Simulation summary

Compound, Case, Method, Remark, Effective coordination number of Y, Mean bond length of Y [Å], Effective coordination number of Hf, Mean bond length of Hf [Å], Effective coordination number of P, Mean bond length of P [Å]
Y/P co-doped tetragonal HfO2 (P42/nmc) with 6.25% Y and 6.25% P on the cation sites, "stress-free, one quasi-random Hf28Y2P2O64 cell", r2SCAN+rVV10, "the tetragonal cell is distorted, and is tetragonal only on average", 7.3, 2.301, 6.4, 2.122, 4.0, 1.560